Simulation summary

AlN (aluminum nitride), Mn at the Al position (Mn(Al)), charge +2, spin 1, about C3v symmetry, nucleus: N with 1 Mn at 1.80 Å and 3 Al at 1.98 to 2.00 Å, 1.8 Å from the atom with the most spin, mean of 3 alike | r2SCAN on HSE06 geometries | ¹⁴N quadrupole coupling constant e²qQ/h 1.73 MHz | net spin within the atom's Voronoi cell -0.011 electrons